With HSE06, we obtain for trigonal Li$_{2}$TiN$_{2}$ in P-3m1 (with the lattice vectors of Li$_{2}$HfN$_{2}$) a computed smallest direct gap of 2.349 eV.

Calculations on rhombohedral ordered Ba$_{0.5}$Ca$_{0.5}$Te in R3m with DD-RSH-CAM yield a computed smallest direct gap of 3.190 eV.